Computed values

Compound, Space group, Theory, Bulk modulus [GPa]
MgSnO2F2, Pmmm, DFT-r2SCAN, 141